Relaxed structures from a DFT study of Ge on Al's site at the threading screw (c-type) dislocation in AlN (P63mc)

They can include metastable forms and reference structures, such as a clean host or a free molecule. Learned potentials proposed many of the starting structures, and made any amorphous part.

The defect in the dipole's cell (Al335GeN336, net moment 1 μB), relaxed in r2SCAN:
672
Lattice="17.0646 -18.8737 2.4891 20.2065 18.8737 -2.4891 0 0 9.9566" pbc="T T T"
N 26.648 11.682 -1.415
N 17.382 11.67 -1.325
N 15.846 14.328 -1.309
N 20.466 11.689 -1.201
N 23.558 11.694 -1.232
N 18.92 14.399 -1.092
Al 14.229 9.891 -1.021
N 22.016 14.401 -1.044
Al 26.673 9.881 -0.871
Al 15.798 7.223 -0.822
Al 17.353 9.879 -0.762
Al 15.8 12.537 -0.821
N 20.46 17.104 -0.789
Al 25.109 7.197 -0.745
Al 20.455 9.884 -0.65
Al 23.562 9.889 -0.688
Al 25.124 12.578 -0.672
Al 17.342 4.504 -0.554
Al 18.898 7.188 -0.645
Al 22.004 7.189 -0.619
Al 18.906 12.578 -0.618
Al 22.014 12.582 -0.569
Al 20.446 4.496 -0.464
Al 23.559 4.495 -0.519
Al 17.349 15.264 -0.507
Al 20.463 15.273 -0.383
Al 18.894 1.808 -0.23
Al 22.001 1.806 -0.222
N 4.916 4.509 -0.107
N 31.154 1.824 0.027
Al 1.806 0.884 0.093
Al 4.903 0.884 0.092
Al 35.961 0.88 0.142
N 7.981 4.62 0.096
Al 14.112 -0.922 0.2
N 9.335 2.08 0.175
N 32.828 4.507 0.211
Al 26.534 -0.949 0.291
Al 7.944 0.93 0.251
Al 32.763 0.914 0.27
N 9.598 7.213 0.402
Al 15.765 -3.581 0.495
Al 25.068 -3.598 0.523
Al 6.457 3.599 0.481
N 11.158 9.902 0.544
N 11.068 -4.504 0.602
Al 29.619 -1.475 0.634
N 11.158 4.51 0.589
N 29.776 -4.498 0.671
Al 11.063 1.503 0.675
N 29.698 4.507 0.678
Al 12.665 -3.53 0.826
Al 7.98 6.354 0.808
N 12.709 7.21 0.761
Al 26.598 -6.344 0.891
Al 28.06 -3.756 0.945
Al 31.301 3.533 0.897
Al 9.448 3.777 0.883
N 28.185 7.195 0.883
N 14.259 9.905 0.881
N 12.87 1.965 1.038
N 26.634 9.879 1.029
N 7.983 -4.486 1.058
N 31.449 -1.937 1.11
N 26.59 4.519 1.121
N 14.278 4.557 1.098
N 15.814 7.212 1.079
N 17.365 9.894 1.136
N 15.821 12.591 1.075
Al 11.134 -6.287 1.181
N 9.567 -1.736 1.225
Al 11.117 6.31 1.167
N 25.071 7.2 1.151
N 23.54 9.899 1.212
N 25.097 12.596 1.23
Al 9.575 -8.992 1.321
Al 29.738 -6.29 1.27
N 4.909 -4.476 1.35
N 28.102 1.837 1.283
N 17.34 4.474 1.345
Al 29.779 6.286 1.282
N 18.898 7.18 1.255
N 21.989 7.185 1.282
Al 12.672 9.004 1.319
N 20.452 9.892 1.25
N 18.916 12.599 1.281
N 22.005 12.601 1.33
N 20.434 4.473 1.437
N 23.528 4.48 1.383
N 17.383 15.301 1.388
Al 9.57 -3.617 1.513
N 6.436 -1.775 1.53
Al 28.223 8.983 1.469
Al 14.225 11.695 1.477
N 20.467 15.3 1.515
Al 8.021 -6.301 1.554
Al 31.326 -3.661 1.616
N 34.405 -1.756 1.641
N 15.762 1.749 1.581
N 25.044 1.779 1.569
Al 12.701 3.685 1.56
Al 28.176 3.685 1.599
Al 14.233 6.347 1.577
Al 26.647 6.319 1.643
Al 15.786 9.007 1.624
N 3.359 -1.771 1.672
N 18.87 1.768 1.671
N 21.97 1.771 1.679
Al 25.103 8.99 1.721
Al 26.657 11.652 1.669
Al 17.331 6.296 1.815
Al 18.896 8.984 1.803
Al 22.002 8.987 1.837
Al 17.351 11.678 1.753
Al 23.56 11.684 1.846
Al 15.81 14.365 1.752
Al 6.476 -3.609 1.919
Al 15.767 3.607 1.916
Al 20.441 6.29 1.915
Al 23.547 6.296 1.863
Al 20.456 11.68 1.876
N 17.293 -0.931 1.992
N 20.408 -0.925 1.982
N 23.5 -0.93 2.017
N 1.802 0.924 1.993
N 4.905 0.931 1.997
N 35.953 0.927 2.036
Al 25.093 3.612 1.964
Al 18.91 14.37 1.985
Al 22.016 14.375 2.033
Al 3.367 -3.601 2.08
N 14.088 -0.977 2.12
N 26.521 -0.944 2.144
N 7.949 0.943 2.116
Al 29.367 0.869 2.106
Al 18.876 3.6 2.076
Al 21.985 3.6 2.091
Al 32.768 -0.954 2.241
Al 7.889 -0.884 2.225
Al 10.675 -0.714 2.205
Al 14.13 0.947 2.189
N 32.751 0.964 2.19
N 18.869 -14.377 2.333
N 18.866 -3.613 2.26
N 21.978 -3.615 2.278
Al 4.901 -0.91 2.339
N 29.403 -0.845 2.269
Al 17.308 0.909 2.337
Al 26.511 0.882 2.26
Al 20.467 17.065 2.282
N 15.745 -14.377 2.426
N 20.426 -6.297 2.439
N 15.749 -3.619 2.39
N 25.091 -3.624 2.428
Al 1.809 -0.91 2.38
Al 35.964 -0.912 2.38
Al 20.419 0.909 2.369
Al 23.512 0.909 2.359
N 10.976 1.003 2.437
N 6.475 3.623 2.387
N 17.315 -11.69 2.515
N 20.426 -11.68 2.485
N 18.872 -8.991 2.52
N 17.316 -6.301 2.492
N 23.542 -6.304 2.536
N 23.523 -11.643 2.605
N 15.766 -9.004 2.633
N 21.979 -8.978 2.553
N 14.2 -11.679 2.693
N 25.101 -8.99 2.735
N 14.208 -6.341 2.692
N 12.637 -3.682 2.731
Al 15.735 -1.769 2.729
Al 18.858 -1.783 2.666
Al 21.958 -1.785 2.683
Al 3.357 1.782 2.676
N 9.553 3.701 2.742
N 8.025 6.331 2.708
N 26.651 -6.313 2.79
N 28.192 -3.656 2.808
Al 25.033 -1.788 2.806
Al 6.438 1.788 2.776
Al 34.398 1.765 2.787
N 31.294 3.692 2.794
Al 17.319 -15.295 2.878
Al 20.423 -15.294 2.856
N 12.643 -8.994 2.887
Al 20.423 -4.48 2.914
Al 14.209 -15.296 3.046
Al 18.877 -12.598 3.034
N 11.076 -11.679 2.996
Al 17.324 -4.481 2.967
Al 23.525 -4.486 3
Al 9.493 1.855 3.046
Al 4.909 4.487 2.968
Al 15.774 -12.598 3.136
Al 21.971 -12.585 3.08
Al 17.333 -9.9 3.145
Al 20.426 -9.887 3.108
Al 18.879 -7.186 3.071
Al 21.974 -7.177 3.099
N 11.086 -6.304 3.082
Al 28.127 -1.788 3.095
N 11.159 6.284 3.068
Al 23.515 -9.866 3.224
N 9.535 -8.99 3.219
Al 15.79 -7.207 3.194
N 29.786 -6.259 3.173
Al 14.241 -4.54 3.177
Al 7.977 4.528 3.228
N 29.736 6.301 3.184
N 12.71 8.979 3.219
Al 14.23 -9.893 3.326
Al 25.072 -7.19 3.279
Al 26.61 -4.501 3.284
Al 12.726 -1.96 3.319
Al 32.894 4.535 3.254
Al 12.67 -12.587 3.38
N 9.428 -3.724 3.382
Al 31.394 1.961 3.367
N 28.193 8.99 3.369
N 14.269 11.681 3.375
Al 26.635 -9.869 3.475
Al 12.68 -7.204 3.479
N 7.961 -6.33 3.454
N 31.364 -3.544 3.535
N 12.668 3.527 3.457
N 28.061 3.756 3.462
N 14.248 6.276 3.471
N 26.601 6.343 3.543
Al 9.566 7.2 3.473
N 15.809 8.98 3.522
Al 11.124 -9.897 3.625
Al 28.189 -7.174 3.583
N 25.08 9 3.621
Al 11.125 9.897 3.623
N 17.381 11.671 3.648
N 26.64 11.67 3.569
N 15.867 14.362 3.631
Al 11.103 -4.516 3.668
Al 11.074 4.503 3.686
N 17.346 6.27 3.714
N 18.91 8.972 3.702
N 22 8.983 3.739
N 23.555 11.7 3.747
Al 9.57 -7.21 3.839
Al 29.714 -4.469 3.765
N 6.435 -3.575 3.828
N 10.966 -1.369 3.802
N 29.618 1.426 3.773
N 15.782 3.564 3.807
Al 29.752 4.506 3.754
N 20.443 6.272 3.814
N 23.531 6.281 3.765
N 20.466 11.687 3.777
N 25.064 3.583 3.873
Al 12.662 7.196 3.85
N 18.931 14.389 3.887
N 22.023 14.402 3.934
N 3.35 -3.573 3.979
N 18.88 3.573 3.975
N 21.975 3.573 3.99
Al 28.216 7.202 3.952
Al 14.226 9.888 3.96
N 7.91 -0.866 4.072
N 14.12 0.866 4.103
N 26.536 0.873 4.108
Al 26.664 9.877 4.111
Al 15.805 12.555 4.141
Al 7.973 -4.595 4.175
Al 9.291 -2.055 4.206
N 4.89 -0.876 4.238
N 32.878 -0.866 4.183
N 17.302 0.876 4.23
Al 27.932 2.052 4.232
Al 14.195 4.49 4.152
Al 26.597 4.601 4.245
Al 15.774 7.192 4.156
Al 25.085 7.223 4.237
Al 17.345 9.874 4.213
N 20.492 17.102 4.184
N 1.809 -0.878 4.278
N 35.983 -0.875 4.273
N 20.417 0.88 4.268
N 23.507 0.878 4.259
Al 12.453 1.766 4.26
Al 18.885 7.184 4.331
Al 20.45 9.883 4.328
Al 23.553 9.898 4.292
Al 25.124 12.582 4.307
Al 4.91 -4.503 4.428
Ge 31.189 -1.716 4.407
Al 17.31 4.494 4.421
Al 21.992 7.193 4.361
Al 18.908 12.571 4.362
Al 22.014 12.584 4.41
Al 20.428 4.496 4.514
Al 23.532 4.503 4.462
Al 17.37 15.253 4.479
N 15.801 -1.825 4.624
N 18.886 -1.812 4.564
N 21.993 -1.812 4.583
N 3.388 1.81 4.577
Al 15.703 1.803 4.6
Al 20.474 15.271 4.593
Al 6.44 -1.808 4.668
N 25.117 -1.813 4.708
Al 34.427 -1.828 4.683
N 6.523 1.811 4.677
Al 18.856 1.807 4.741
Al 25.061 1.81 4.695
N 34.475 1.829 4.682
N 17.315 -15.263 4.777
N 20.428 -15.262 4.757
N 20.438 -4.5 4.814
Al 3.359 -1.809 4.757
Al 21.969 1.808 4.762
N 14.196 -15.259 4.94
N 18.878 -12.579 4.934
N 17.329 -4.509 4.867
N 23.56 -4.503 4.903
N 9.704 1.859 4.903
N 4.942 4.5 4.871
N 15.762 -12.577 5.035
N 21.987 -12.569 4.981
N 17.329 -9.898 5.045
N 20.436 -9.884 5.009
N 18.883 -7.196 4.972
N 21.994 -7.187 5
N 28.271 -1.848 4.969
N 23.544 -9.873 5.123
N 15.788 -7.229 5.093
N 14.266 -4.617 5.073
Al 17.343 -0.883 5.064
Al 20.435 -0.884 5.06
Al 23.541 -0.881 5.1
Al 1.833 0.885 5.071
Al 4.943 0.882 5.081
Al 36.016 0.884 5.111
N 8.059 4.518 5.118
Al 17.316 -17.093 5.182
N 14.212 -9.88 5.225
N 25.11 -7.2 5.176
N 26.683 -4.518 5.173
N 12.913 -2.077 5.152
Al 14.304 -0.926 5.227
Al 26.711 -0.916 5.221
Al 8.134 0.924 5.18
N 31.582 2.066 5.189
N 32.912 4.609 5.154
N 12.654 -12.538 5.271
Al 18.887 -3.579 5.339
Al 32.987 0.951 5.313
Al 18.876 -14.396 5.41
N 26.671 -9.882 5.373
N 12.65 -7.208 5.381
Al 21.989 -3.58 5.355
N 9.611 7.198 5.37
Al 15.774 -14.397 5.504
N 11.092 -9.889 5.525
N 28.24 -7.193 5.481
Al 20.434 -6.277 5.518
Al 15.791 -3.597 5.456
Al 25.097 -3.581 5.515
Al 6.481 3.582 5.476
N 11.157 9.886 5.523
Al 17.334 -11.698 5.593
Al 20.427 -11.688 5.563
Al 18.884 -8.987 5.597
Al 21.977 -8.975 5.634
Al 17.34 -6.288 5.566
Al 23.536 -6.279 5.617
N 11.09 -4.505 5.567
Al 29.848 1.462 5.633
N 11.179 4.505 5.58
Al 23.514 -11.667 5.692
Al 15.797 -9.005 5.713
N 9.54 -7.202 5.74
N 29.826 -4.488 5.656
Al 11.186 -1.499 5.653
N 29.743 4.5 5.654
N 12.705 7.194 5.747
Al 14.237 -11.676 5.767
Al 25.081 -8.983 5.813
Al 14.269 -6.351 5.785
Al 9.582 3.531 5.804
Al 8.02 6.297 5.778
Al 26.639 -6.289 5.861
Al 12.8 -3.774 5.86
Al 28.198 -3.527 5.854
Al 31.447 3.748 5.94
N 28.189 7.205 5.853
N 14.262 9.883 5.858
Al 12.68 -8.998 5.965
N 9.378 -1.962 6.018
N 14.265 4.487 6.034
N 26.646 9.9 6.011
N 15.854 12.531 6.039
Al 11.126 -11.682 6.082
Al 11.132 -6.304 6.146
N 7.971 -4.552 6.079
N 28.034 1.947 6.05
N 26.606 4.552 6.147
N 15.809 7.188 6.051
N 25.076 7.212 6.137
N 17.372 9.869 6.111
N 12.681 1.738 6.2
Al 11.114 6.288 6.158
Al 29.78 6.297 6.248
N 18.902 7.174 6.232
N 20.457 9.889 6.229
N 23.545 9.905 6.192
N 25.109 12.607 6.206
Al 9.576 -8.994 6.297
Al 29.739 -6.275 6.258
N 4.91 -4.47 6.328
N 31.458 -1.803 6.346
N 17.341 4.476 6.324
N 21.994 7.184 6.262
Al 12.674 8.989 6.297
N 18.924 12.59 6.263
N 22.012 12.602 6.309
N 20.442 4.471 6.415
N 23.537 4.474 6.362
Al 28.231 8.994 6.447
Al 14.236 11.671 6.444
N 17.391 15.287 6.383
Al 9.549 -3.68 6.539
N 15.812 1.776 6.505
Al 12.679 3.619 6.489
Al 14.228 6.301 6.53
N 20.479 15.3 6.492
Al 8.015 -6.341 6.556
Al 31.344 -3.674 6.592
N 34.497 -1.786 6.58
N 6.487 -1.746 6.564
N 25.11 1.749 6.594
N 18.89 1.771 6.642
Al 28.188 3.664 6.585
Al 26.656 6.341 6.639
Al 15.787 8.987 6.596
Al 26.681 11.685 6.646
N 3.381 -1.767 6.658
N 21.994 1.768 6.663
Al 25.111 9.004 6.703
Al 17.369 11.646 6.732
Al 15.854 14.27 6.746
Al 17.334 6.294 6.793
Al 23.555 6.294 6.841
Al 18.903 8.974 6.781
Al 22.008 8.987 6.816
Al 23.571 11.69 6.824
Al 6.483 -3.604 6.898
Al 15.774 3.61 6.893
Al 25.109 3.603 6.941
Al 20.446 6.288 6.893
Al 20.465 11.678 6.855
N 17.34 -0.93 6.969
N 20.44 -0.924 6.96
N 23.554 -0.931 6.995
N 1.833 0.925 6.972
N 4.951 0.932 6.976
N 36.005 0.928 7.016
Al 18.925 14.365 6.965
Al 22.029 14.377 7.012
N 17.344 -17.06 7.081
Al 3.374 -3.599 7.062
N 26.745 -0.974 7.143
N 14.298 -0.94 7.092
N 8.158 0.979 7.101
Al 18.884 3.601 7.051
Al 21.996 3.598 7.072
N 18.882 -3.613 7.239
Al 8.119 -0.944 7.171
Al 30.203 -0.784 7.165
Al 11.572 0.719 7.182
Al 14.359 0.887 7.201
Al 26.746 0.942 7.2
N 32.971 0.934 7.167
N 18.887 -14.375 7.311
N 21.994 -3.615 7.255
Al 4.942 -0.907 7.322
Al 33.045 -0.891 7.288
Al 17.348 0.911 7.311
Al 20.441 0.909 7.347
Al 23.556 0.908 7.339
Al 20.487 17.064 7.268
N 15.776 -14.364 7.403
N 20.435 -6.299 7.418
N 15.773 -3.622 7.362
N 25.112 -3.623 7.411
N 11.273 -0.998 7.415
Al 1.834 -0.909 7.36
Al 36.022 -0.912 7.362
N 29.979 0.931 7.358
N 6.497 3.62 7.371
N 17.328 -11.684 7.493
N 20.439 -11.684 7.464
N 18.88 -8.992 7.498
N 21.989 -8.988 7.533
N 17.326 -6.303 7.468
N 23.549 -6.303 7.517
N 23.547 -11.676 7.588
N 15.776 -8.993 7.613
Al 18.888 -1.783 7.647
N 14.225 -11.646 7.667
N 25.104 -9.003 7.71
N 14.224 -6.327 7.685
N 12.695 -3.697 7.719
N 28.224 -3.701 7.75
Al 21.99 -1.784 7.658
Al 25.107 -1.771 7.746
Al 3.386 1.784 7.652
Al 6.511 1.77 7.711
N 9.61 3.684 7.71
N 8.038 6.34 7.67
Al 20.441 -15.295 7.834
N 26.657 -6.342 7.751
Al 15.809 -1.786 7.75
Al 34.472 1.788 7.812
N 31.334 3.663 7.806
Al 17.339 -15.293 7.856
N 12.648 -8.983 7.865
Al 17.338 -4.486 7.942
Al 20.435 -4.481 7.892
Al 4.921 4.48 7.95
Al 14.243 -15.274 8.007
Al 18.886 -12.597 8.012
N 11.091 -11.665 7.985
Al 18.886 -7.187 8.05
N 11.091 -6.278 8.047
Al 23.536 -4.481 7.981
Al 12.755 -1.852 8.022
Al 15.787 -12.586 8.111
Al 21.983 -12.595 8.062
Al 17.339 -9.896 8.125
Al 20.432 -9.891 8.087
Al 21.98 -7.182 8.077
Al 31.366 1.808 8.096
N 11.162 6.304 8.059
N 29.738 6.275 8.149
Al 23.525 -9.887 8.2
N 9.541 -8.971 8.198
Al 15.801 -7.201 8.182
Al 25.075 -7.203 8.249
N 29.783 -6.3 8.159
Al 14.271 -4.524 8.205
Al 26.621 -4.539 8.219
Al 8.006 4.54 8.157
N 12.712 8.989 8.197
Al 14.241 -9.873 8.307
Al 28.112 -1.965 8.3
Al 9.522 1.962 8.298
Al 32.912 4.507 8.278
N 28.197 8.979 8.347
N 14.268 11.678 8.346
Al 12.71 -12.533 8.367
N 9.581 -3.522 8.437
N 12.821 3.726 8.359
N 14.288 6.331 8.431
Al 26.635 -9.886 8.45
Al 12.684 -7.192 8.452
N 8.001 -6.271 8.451
N 31.455 -3.752 8.456
N 28.193 3.537 8.492
N 26.641 6.288 8.533
Al 9.567 7.202 8.456
N 15.82 8.997 8.498
Al 11.127 -9.882 8.606
Al 28.186 -7.193 8.566
Al 11.145 4.517 8.646
N 25.095 8.986 8.6
Al 11.122 9.89 8.602
Al 11.175 -4.498 8.665
Al 29.76 -4.507 8.728
Al 29.805 4.488 8.74
N 17.359 6.279 8.695
N 23.545 6.273 8.74
N 18.916 8.974 8.682
N 22.006 8.981 8.716
Al 9.587 -7.19 8.83
N 6.466 -3.56 8.789
N 29.899 -1.421 8.768
N 11.281 1.373 8.78
N 15.814 3.577 8.803
N 25.09 3.566 8.834
N 20.454 6.272 8.793
Al 12.679 7.21 8.817
Al 28.231 7.189 8.941
N 3.368 -3.571 8.96
N 14.338 0.868 9.048
N 18.902 3.573 8.951
N 21.995 3.572 8.97
Al 8.054 -4.486 9.133
N 8.128 -0.863 9.085
N 32.979 -0.88 9.132
N 26.707 0.862 9.121
Al 31.581 -2.058 9.246
Al 9.798 -1.763 9.241
N 4.945 -0.874 9.215
N 17.36 0.877 9.21
N 20.444 0.879 9.246
N 23.55 0.873 9.232
Al 12.957 2.057 9.183
Al 26.663 4.508 9.195
Al 14.277 4.596 9.151
N 1.829 -0.879 9.259
N 36.009 -0.88 9.26
Al 4.94 -4.492 9.404
Al 28.256 1.847 9.365
N 18.855 -1.811 9.547
Al 6.547 -1.8 9.583
N 21.962 -1.815 9.555
N 25.033 -1.833 9.636
N 3.356 1.812 9.551
N 6.444 1.827 9.607
Al 15.81 1.809 9.642
Al 25.134 1.803 9.625
N 20.442 -15.261 9.734
Al 3.393 -1.806 9.728
N 15.722 -1.81 9.652
Al 34.462 -1.818 9.703
N 34.369 1.807 9.713
N 17.329 -15.26 9.757
N 17.303 -4.501 9.845
N 20.422 -4.5 9.792
N 14.219 -15.254 9.912
N 18.88 -12.576 9.912
N 23.533 -4.512 9.88
N 12.54 -1.858 9.88
N 15.766 -12.571 10.012
N 21.991 -12.576 9.962
N 17.322 -9.888 10.025
N 20.431 -9.885 9.987
N 18.871 -7.192 9.951
N 21.982 -7.192 9.976
Al 20.413 -0.885 10.038
N 23.536 -9.881 10.097
N 15.762 -7.2 10.079
N 25.084 -7.231 10.149
N 26.6 -4.621 10.117
N 14.186 -4.518 10.095
N 27.908 -2.1 10.113
Al 17.304 -0.881 10.053
Al 23.5 -0.886 10.07
Al 17.346 -17.09 10.165
N 14.207 -9.878 10.206
N 12.661 -12.559 10.266
Al 18.869 -3.579 10.317
Al 21.971 -3.582 10.334
Al 18.886 -14.393 10.389
N 26.666 -9.885 10.353
N 12.636 -7.2 10.35
Al 15.785 -14.388 10.48
Al 20.429 -11.689 10.541
N 11.091 -9.892 10.503
N 28.223 -7.204 10.469
Al 17.327 -6.28 10.549
Al 20.424 -6.278 10.496
Al 17.333 -11.692 10.571
Al 18.879 -8.984 10.576
Al 21.972 -8.978 10.61
Al 23.523 -6.287 10.591
Al 23.518 -11.672 10.662
Al 15.785 -8.989 10.693
N 9.543 -7.196 10.727
Al 14.239 -11.678 10.753
Al 25.069 -9 10.791
Al 14.227 -6.297 10.757
Al 12.676 -8.989 10.943
Al 11.125 -11.689 11.054
N 17.305 -17.065 12.066
